Relaxed structures from a DFT study of Sr on Hf's site next to a vacancy of O in HfZrO4 (Pc)

They can include metastable forms and reference structures, such as a clean host or a free molecule. Learned potentials proposed many of the starting structures, and made any amorphous part.

A periodic cell (Hf23O95SrZr24, charge -2), relaxed in DD-r2SCAN (20.5% exact exchange):
143
Lattice="-5.2573 -10.0683 5.0593 -5.2122 5.0342 -10.1186 5.2723 -5.0342 -10.1186" pbc="T T T"
Zr -0.165 -1.17 -17.709
O -1.491 -5.008 -16.52
O -1.38 0.224 -16.459
O -3.236 -2.864 -15.865
Hf -2.431 -6.233 -15.158
Sr 0.051 -3.671 -15.19
Hf -2.413 -1.133 -15.207
O -3.848 -5.247 -13.919
O -3.806 -0.178 -13.912
O -1.212 0.228 -13.92
O -1.318 -4.964 -13.824
O -1.841 -2.21 -13.456
O -4.532 -7.912 -13.367
O -1.887 -7.281 -13.371
O -4.498 -2.871 -13.369
O 0.777 -2.842 -13.03
Zr -0.124 -6.2 -12.656
Zr -2.739 -3.885 -12.664
Zr -2.755 1.186 -12.65
Zr -2.751 -8.915 -12.643
Zr -5.364 -6.218 -12.638
Zr 2.481 -3.867 -12.629
Zr -0.143 -1.159 -12.631
O -4.007 -10.236 -11.383
O -1.358 -9.874 -11.378
O -3.978 -5.221 -11.373
O 3.888 -4.849 -11.383
O -3.988 -0.184 -11.391
O -1.38 0.196 -11.373
O 1.25 -5.236 -11.342
O -1.359 -4.83 -11.342
O -3.31 -7.886 -10.814
O -5.917 -7.209 -10.802
O -0.685 -7.209 -10.804
O -3.298 -2.849 -10.827
O -5.915 -2.177 -10.839
O -0.69 -2.146 -10.775
O -3.31 2.181 -10.823
O 1.996 -2.913 -10.673
Hf -2.403 -11.229 -10.122
Hf -5.047 -8.92 -10.12
Hf 0.209 -8.896 -10.116
Hf -2.416 -6.203 -10.11
Hf 2.811 -6.188 -10.127
Hf -5.031 -3.853 -10.11
Hf 0.196 -3.85 -10.12
Hf -2.433 -1.163 -10.104
Hf -5.047 1.174 -10.117
O -3.813 -10.262 -8.857
O -3.802 -5.22 -8.854
O -6.415 -4.854 -8.864
O 4.02 -4.805 -8.879
O -3.826 -0.175 -8.896
O -6.429 0.194 -8.874
O -1.184 0.182 -8.859
O -1.179 -9.857 -8.846
O 1.413 -5.234 -8.846
O -1.191 -4.835 -8.845
O -1.9 -12.232 -8.315
O -4.538 -7.92 -8.296
O 0.695 -7.911 -8.294
O -7.165 -7.176 -8.292
O -1.925 -7.185 -8.287
O 3.306 -7.173 -8.323
O -4.532 -2.878 -8.292
O 0.678 -2.88 -8.268
O -7.139 -2.195 -8.348
O -1.931 -2.147 -8.282
O -4.566 2.149 -8.289
Zr -0.143 -11.249 -7.586
Zr -2.761 -8.896 -7.583
Zr 2.487 -8.884 -7.578
Zr -5.376 -6.216 -7.591
Zr -0.142 -6.205 -7.594
Zr -7.993 -3.859 -7.595
Zr -2.763 -3.846 -7.566
Zr 2.462 -3.846 -7.609
Zr -5.375 -1.161 -7.557
Zr -0.148 -1.167 -7.574
Zr -2.777 1.178 -7.574
O -3.89 -0.307 -6.393
O -4.003 -10.261 -6.303
O 1.178 -10.235 -6.311
O -1.403 -9.882 -6.312
O -9.245 -5.234 -6.332
O -4.004 -5.237 -6.314
O 1.225 -5.21 -6.319
O -6.622 -4.853 -6.32
O -1.382 -4.851 -6.314
O -1.339 0.226 -6.313
O -3.199 2.281 -5.89
O -0.696 -12.243 -5.755
O -3.315 -7.895 -5.757
O -5.932 -7.224 -5.783
O -0.685 -7.211 -5.764
O -8.577 -2.867 -5.791
O 1.918 -2.853 -5.753
O -5.936 -2.208 -5.751
O -0.709 -2.165 -5.763
O -3.296 -2.901 -5.713
Hf 0.187 -13.946 -5.068
Hf -5.061 -8.903 -5.051
Hf 0.174 -8.903 -5.055
Hf -7.666 -6.209 -5.059
Hf -2.432 -6.205 -5.059
Hf 0.174 -3.847 -5.061
Hf -2.471 -1.132 -5.062
Hf -2.437 -11.244 -5.041
Hf -5.052 -3.87 -5.042
O -3.826 -10.259 -3.793
O -1.209 -9.869 -3.797
O -9.037 -5.2 -3.829
O -3.808 -5.242 -3.793
O -6.422 -4.875 -3.8
O -1.199 -4.849 -3.805
O -1.193 0.186 -3.809
O -3.789 -0.245 -3.72
O -7.134 -7.214 -3.284
O -1.915 -7.201 -3.252
O 0.695 -2.865 -3.252
O -1.939 -12.189 -3.194
O -4.535 -7.916 -3.245
O -4.554 -2.899 -3.219
O -1.913 -2.175 -3.232
Zr -2.766 -8.895 -2.524
Zr -5.384 -6.221 -2.523
Zr -0.145 -6.209 -2.535
Zr -2.772 -3.85 -2.529
Zr -0.162 -1.173 -2.536
O -4.001 -10.259 -1.259
O -1.383 -9.874 -1.255
O -4.006 -5.218 -1.257
O -1.39 -4.847 -1.267
O -3.317 -7.893 -0.715
O -5.888 -7.169 -0.679
O -3.331 -2.86 -0.694
O -0.721 -2.17 -0.706
Hf -2.443 -11.24 -0.002
Hf -5.067 -8.893 -0.001
Hf -2.441 -6.202 0.003
O -3.828 -10.25 1.249
O -3.835 -5.234 1.261
O -4.559 -7.913 1.822

A periodic cell (Hf23O95SrZr24), relaxed in r2SCAN:
143
Lattice="-5.2808 -10.1022 5.078 -5.2348 5.0511 -10.1561 5.2962 -5.0511 -10.1561" pbc="T T T"
Zr -0.045 -1.077 -17.966
O -1.48 -4.982 -16.591
O -1.345 -0.18 -16.468
O -3.141 -2.85 -15.969
Hf -2.425 -6.235 -15.234
Sr 0.048 -3.676 -15.227
Hf -2.619 -1.1 -15.124
O -3.85 -5.258 -13.974
O -1.242 0.219 -13.967
O -1.31 -4.978 -13.878
O -3.868 -0.14 -13.907
O -1.77 -2.25 -13.603
O -4.451 -2.82 -13.488
O -4.541 -7.952 -13.437
O -1.899 -7.293 -13.425
O 0.784 -2.83 -13.083
Zr -2.744 -8.917 -12.687
Zr -5.388 -6.257 -12.7
Zr -0.117 -6.217 -12.696
Zr -2.742 -3.914 -12.715
Zr 2.494 -3.87 -12.666
Zr -2.766 1.238 -12.652
Zr -0.137 -1.152 -12.631
O -4.062 -10.31 -11.44
O -1.375 -9.912 -11.42
O -3.996 -5.255 -11.419
O 1.255 -5.258 -11.357
O 3.896 -4.86 -11.403
O -1.364 -4.844 -11.378
O -4.023 -0.181 -11.409
O -1.401 0.191 -11.396
O -5.994 -7.349 -10.91
O -0.695 -7.244 -10.853
O -3.316 -2.847 -10.904
O -5.955 -2.212 -10.894
O -3.328 -7.931 -10.849
O -0.695 -2.162 -10.806
O -3.329 2.2 -10.84
O 1.997 -2.905 -10.719
Hf -2.395 -11.279 -10.154
Hf 0.203 -8.929 -10.167
Hf -5.04 -3.874 -10.152
Hf -5.079 1.17 -10.151
Hf -5.062 -8.965 -10.134
Hf -2.417 -6.23 -10.147
Hf 2.82 -6.223 -10.145
Hf 0.212 -3.864 -10.139
Hf -2.454 -1.167 -10.129
O -3.841 -10.322 -8.895
O -1.183 -9.881 -8.881
O -3.805 -5.239 -8.889
O -6.429 -4.881 -8.911
O -1.177 -4.858 -8.872
O 4.066 -4.786 -8.903
O -3.833 -0.153 -8.912
O -6.457 0.185 -8.914
O -1.181 0.186 -8.884
O 1.46 -5.252 -8.834
O -7.169 -2.197 -8.381
O -1.903 -12.269 -8.347
O -4.562 -7.954 -8.348
O 0.711 -7.931 -8.342
O -7.191 -7.191 -8.32
O -1.932 -7.211 -8.316
O 3.396 -7.215 -8.313
O -4.542 -2.877 -8.346
O 0.719 -2.906 -8.267
O -1.927 -2.16 -8.318
O -4.595 2.165 -8.276
Zr 2.486 -8.939 -7.668
Zr -0.143 -11.281 -7.627
Zr -2.768 -8.928 -7.614
Zr -5.381 -6.227 -7.622
Zr -0.143 -6.231 -7.614
Zr -8.02 -3.87 -7.638
Zr -2.771 -3.859 -7.591
Zr 2.479 -3.863 -7.578
Zr -5.387 -1.16 -7.584
Zr -0.146 -1.168 -7.608
Zr -2.771 1.183 -7.59
O -9.276 -5.236 -6.356
O -6.637 -4.859 -6.353
O -3.913 -0.29 -6.398
O -4.021 -10.284 -6.314
O 1.197 -10.25 -6.345
O -1.409 -9.908 -6.333
O -4.026 -5.246 -6.334
O 1.179 -5.21 -6.293
O -1.407 -4.866 -6.323
O -1.347 0.229 -6.327
O -3.25 2.304 -5.9
O -0.7 -12.266 -5.785
O -3.332 -7.91 -5.789
O -5.963 -7.256 -5.814
O -0.665 -7.239 -5.782
O -8.607 -2.857 -5.819
O -5.961 -2.199 -5.773
O -0.714 -2.159 -5.781
O -3.313 -2.895 -5.734
O 1.95 -2.914 -5.732
Hf 0.197 -13.945 -5.135
Hf -2.448 -11.277 -5.059
Hf -5.076 -8.924 -5.056
Hf 0.185 -8.939 -5.081
Hf -7.668 -6.224 -5.1
Hf -2.447 -6.229 -5.076
Hf -5.071 -3.872 -5.065
Hf 0.122 -3.826 -5.056
Hf -2.49 -1.124 -5.071
O -9.094 -5.232 -3.861
O -3.832 -10.297 -3.8
O -1.188 -9.902 -3.812
O -3.831 -5.264 -3.812
O -6.463 -4.877 -3.82
O -1.217 -4.865 -3.803
O -1.202 0.194 -3.812
O -3.82 -0.223 -3.733
O -4.553 -7.944 -3.254
O -7.176 -7.228 -3.303
O -1.918 -7.239 -3.267
O -1.952 -12.25 -3.215
O -4.579 -2.907 -3.228
O 0.686 -2.86 -3.24
O -1.927 -2.177 -3.233
Zr -2.773 -8.934 -2.524
Zr -5.412 -6.24 -2.539
Zr -0.174 -6.236 -2.519
Zr -2.793 -3.865 -2.542
Zr -0.167 -1.16 -2.532
O -4.015 -10.319 -1.254
O -1.383 -9.947 -1.257
O -4.033 -5.237 -1.264
O -1.406 -4.86 -1.259
O -3.334 -7.934 -0.714
O -5.922 -7.208 -0.686
O -3.338 -2.871 -0.678
O -0.704 -2.152 -0.655
Hf -2.457 -11.282 0.001
Hf -5.088 -8.932 0.003
Hf -2.458 -6.239 -0.003
O -3.863 -5.269 1.25
O -3.839 -10.291 1.252
O -4.583 -7.946 1.833

A periodic cell (Hf23O95SrZr24, charge -1, net moment 1 μB), relaxed in r2SCAN:
143
Lattice="-5.2808 -10.1022 5.078 -5.2348 5.0511 -10.1561 5.2962 -5.0511 -10.1561" pbc="T T T"
Zr -0.099 -1.127 -17.863
O -1.491 -5.001 -16.586
O -1.383 0.097 -16.504
O -3.2 -2.858 -15.945
Hf -2.431 -6.246 -15.225
Sr 0.048 -3.671 -15.245
Hf -2.511 -1.1 -15.209
O -3.853 -5.265 -13.974
O -3.821 -0.175 -13.95
O -1.21 0.213 -13.975
O -1.312 -4.979 -13.879
O -1.814 -2.231 -13.553
O -4.551 -7.949 -13.423
O -1.9 -7.299 -13.422
O -4.493 -2.862 -13.445
O 0.782 -2.841 -13.084
Zr -2.756 -8.932 -12.688
Zr -5.384 -6.242 -12.695
Zr -0.119 -6.218 -12.702
Zr -2.743 -3.903 -12.717
Zr 2.495 -3.878 -12.672
Zr -0.135 -1.158 -12.65
Zr -2.761 1.212 -12.679
O -4.052 -10.282 -11.418
O -1.374 -9.909 -11.418
O 1.257 -5.258 -11.37
O -3.994 -5.244 -11.416
O 3.9 -4.866 -11.414
O -1.363 -4.843 -11.381
O -4.014 -0.183 -11.428
O -1.393 0.195 -11.406
O -3.323 -7.916 -10.85
O -5.959 -7.268 -10.866
O -3.313 -2.851 -10.883
O -5.946 -2.197 -10.884
O -3.325 2.194 -10.859
O -0.69 -7.239 -10.848
O -0.692 -2.158 -10.809
O 2.001 -2.912 -10.715
Hf -2.406 -11.272 -10.156
Hf 0.205 -8.927 -10.163
Hf 2.824 -6.217 -10.153
Hf -5.046 -3.87 -10.152
Hf -5.071 1.172 -10.159
Hf -5.065 -8.94 -10.148
Hf -2.42 -6.222 -10.15
Hf 0.206 -3.864 -10.149
Hf -2.447 -1.168 -10.138
O -3.831 -10.308 -8.889
O -1.18 -9.885 -8.879
O 1.44 -5.251 -8.859
O -3.81 -5.238 -8.888
O -6.436 -4.872 -8.903
O -1.185 -4.852 -8.875
O 4.055 -4.811 -8.91
O -3.838 -0.171 -8.926
O -6.458 0.195 -8.913
O -1.184 0.186 -8.89
O -7.174 -2.197 -8.379
O -1.907 -12.273 -8.347
O -4.561 -7.949 -8.333
O 0.702 -7.936 -8.335
O -7.192 -7.199 -8.327
O -1.934 -7.209 -8.318
O 3.351 -7.2 -8.317
O -4.552 -2.884 -8.333
O 0.692 -2.896 -8.286
O -1.938 -2.154 -8.315
O -4.587 2.156 -8.314
Zr -0.145 -11.286 -7.622
Zr -2.769 -8.927 -7.613
Zr 2.488 -8.933 -7.644
Zr -5.391 -6.229 -7.621
Zr -0.143 -6.229 -7.621
Zr -8.025 -3.871 -7.629
Zr -2.773 -3.857 -7.594
Zr 2.48 -3.858 -7.614
Zr -5.393 -1.161 -7.588
Zr -0.146 -1.168 -7.607
Zr -2.782 1.181 -7.602
O -3.912 -0.299 -6.407
O -4.02 -10.289 -6.315
O 1.19 -10.261 -6.339
O -1.409 -9.913 -6.333
O -9.284 -5.247 -6.348
O -4.027 -5.25 -6.333
O 1.204 -5.219 -6.319
O -6.648 -4.865 -6.345
O -1.399 -4.866 -6.329
O -1.348 0.229 -6.331
O -3.229 2.301 -5.913
O -0.7 -12.281 -5.779
O -3.33 -7.914 -5.781
O -5.962 -7.253 -5.808
O -0.678 -7.238 -5.784
O -8.61 -2.87 -5.808
O 1.939 -2.881 -5.755
O -5.961 -2.207 -5.772
O -0.713 -2.168 -5.782
O -3.312 -2.901 -5.732
Hf 0.191 -13.973 -5.108
Hf -2.446 -11.279 -5.059
Hf -5.078 -8.926 -5.063
Hf 0.184 -8.933 -5.079
Hf -7.687 -6.229 -5.086
Hf -2.443 -6.226 -5.078
Hf -5.073 -3.877 -5.063
Hf 0.152 -3.841 -5.074
Hf -2.485 -1.128 -5.079
O -3.834 -10.296 -3.802
O -1.198 -9.9 -3.814
O -3.824 -5.261 -3.809
O -9.092 -5.242 -3.835
O -6.457 -4.883 -3.816
O -1.199 -4.867 -3.812
O -1.197 0.189 -3.817
O -3.81 -0.235 -3.736
O -4.556 -7.943 -3.256
O -7.17 -7.235 -3.301
O -1.924 -7.229 -3.264
O 0.691 -2.88 -3.252
O -1.948 -12.237 -3.209
O -4.578 -2.909 -3.228
O -1.924 -2.18 -3.24
Zr -2.775 -8.928 -2.532
Zr -5.41 -6.241 -2.536
Zr -0.157 -6.237 -2.534
Zr -2.786 -3.865 -2.54
Zr -0.164 -1.173 -2.539
O -4.019 -10.305 -1.256
O -1.386 -9.919 -1.258
O -4.031 -5.236 -1.262
O -1.403 -4.864 -1.266
O -3.333 -7.926 -0.714
O -5.917 -7.201 -0.681
O -3.341 -2.871 -0.682
O -0.718 -2.172 -0.683
Hf -2.454 -11.275 -0.004
Hf -5.089 -8.928 0.001
Hf -2.455 -6.231 -0.003
O -3.841 -10.293 1.257
O -3.858 -5.264 1.258
O -4.584 -7.946 1.832

A periodic cell (Hf23O95SrZr24, charge -2), relaxed in r2SCAN:
143
Lattice="-5.2808 -10.1022 5.078 -5.2348 5.0511 -10.1561 5.2962 -5.0511 -10.1561" pbc="T T T"
Zr -0.156 -1.166 -17.79
O -1.498 -5.024 -16.578
O -1.388 0.213 -16.518
O -3.24 -2.869 -15.922
Sr 0.052 -3.68 -15.252
Hf -2.43 -1.132 -15.256
Hf -2.44 -6.254 -15.215
O -3.86 -5.268 -13.97
O -3.82 -0.182 -13.962
O -1.219 0.241 -13.97
O -1.317 -4.978 -13.875
O -1.858 -2.213 -13.502
O -4.555 -7.944 -13.419
O -1.899 -7.302 -13.419
O -4.521 -2.882 -13.42
O 0.779 -2.853 -13.081
Zr -2.761 -8.947 -12.693
Zr -5.387 -6.241 -12.688
Zr -0.123 -6.221 -12.704
Zr -2.75 -3.899 -12.711
Zr 2.492 -3.879 -12.679
Zr -0.145 -1.161 -12.685
Zr -2.767 1.191 -12.698
O -4.027 -10.272 -11.424
O -1.365 -9.906 -11.417
O 1.254 -5.254 -11.381
O -3.999 -5.24 -11.411
O 3.903 -4.864 -11.423
O -1.367 -4.847 -11.38
O -4.008 -0.186 -11.429
O -1.388 0.198 -11.412
O -3.325 -7.911 -10.852
O -3.313 -2.857 -10.862
O -5.941 -2.188 -10.877
O -3.325 2.191 -10.859
O -5.945 -7.241 -10.842
O -0.687 -7.237 -10.84
O -0.693 -2.157 -10.813
O 2.003 -2.919 -10.712
Hf -2.411 -11.268 -10.162
Hf -5.068 -8.954 -10.16
Hf 0.212 -8.927 -10.155
Hf -2.426 -6.225 -10.15
Hf 2.826 -6.209 -10.168
Hf 0.199 -3.862 -10.159
Hf -5.068 1.177 -10.156
Hf -5.052 -3.866 -10.15
Hf -2.441 -1.167 -10.145
O -3.826 -10.298 -8.892
O -1.179 -9.888 -8.878
O 1.424 -5.256 -8.878
O -3.813 -5.24 -8.886
O -6.438 -4.868 -8.897
O -1.191 -4.848 -8.876
O 4.043 -4.815 -8.915
O -3.837 -0.178 -8.929
O -6.453 0.198 -8.906
O -1.184 0.185 -8.892
O -7.174 -2.201 -8.379
O -1.911 -12.27 -8.347
O -4.561 -7.949 -8.328
O 0.696 -7.939 -8.325
O -7.201 -7.194 -8.321
O -1.937 -7.207 -8.317
O 3.32 -7.19 -8.348
O -4.556 -2.89 -8.322
O 0.679 -2.892 -8.298
O -1.943 -2.152 -8.313
O -4.591 2.151 -8.315
Zr -0.142 -11.286 -7.618
Zr -2.772 -8.927 -7.614
Zr 2.5 -8.912 -7.609
Zr -5.398 -6.237 -7.622
Zr -0.141 -6.226 -7.625
Zr -8.027 -3.873 -7.627
Zr -2.774 -3.859 -7.597
Zr 2.476 -3.862 -7.639
Zr -5.397 -1.163 -7.587
Zr -0.146 -1.171 -7.605
Zr -2.786 1.181 -7.607
O -9.288 -5.252 -6.353
O -3.908 -0.31 -6.413
O -4.022 -10.297 -6.325
O 1.182 -10.268 -6.331
O -1.411 -9.915 -6.332
O -4.024 -5.255 -6.334
O 1.226 -5.227 -6.338
O -6.653 -4.867 -6.341
O -1.392 -4.867 -6.333
O -1.347 0.228 -6.334
O -3.213 2.291 -5.913
O -0.699 -12.287 -5.776
O -3.329 -7.919 -5.777
O -5.957 -7.251 -5.802
O -0.686 -7.238 -5.783
O -8.613 -2.874 -5.811
O 1.927 -2.862 -5.77
O -5.961 -2.216 -5.767
O -0.713 -2.175 -5.782
O -3.31 -2.909 -5.73
Hf 0.189 -13.991 -5.094
Hf -2.446 -11.282 -5.062
Hf -5.081 -8.934 -5.074
Hf 0.177 -8.934 -5.075
Hf -7.697 -6.23 -5.082
Hf -2.442 -6.226 -5.08
Hf -5.073 -3.883 -5.064
Hf 0.174 -3.858 -5.083
Hf -2.48 -1.134 -5.084
O -3.837 -10.296 -3.807
O -1.208 -9.9 -3.811
O -3.822 -5.263 -3.807
O -9.077 -5.226 -3.843
O -6.448 -4.888 -3.814
O -1.201 -4.862 -3.818
O -1.195 0.189 -3.824
O -3.803 -0.246 -3.737
O -4.559 -7.946 -3.258
O -7.17 -7.235 -3.297
O -1.928 -7.223 -3.264
O 0.693 -2.876 -3.265
O -1.95 -12.228 -3.207
O -4.579 -2.911 -3.23
O -1.926 -2.179 -3.242
Zr -2.777 -8.925 -2.536
Zr -5.406 -6.243 -2.535
Zr -0.146 -6.23 -2.546
Zr -2.784 -3.864 -2.541
Zr -0.162 -1.176 -2.548
O -4.021 -10.295 -1.261
O -1.392 -9.909 -1.256
O -4.026 -5.236 -1.259
O -1.398 -4.862 -1.267
O -3.332 -7.917 -0.716
O -5.914 -7.197 -0.68
O -3.345 -2.867 -0.692
O -0.723 -2.178 -0.702
Hf -2.452 -11.279 -0.004
Hf -5.087 -8.924 -0.004
Hf -2.451 -6.223 0.001
O -3.841 -10.287 1.253
O -3.848 -5.256 1.266
O -4.584 -7.943 1.828
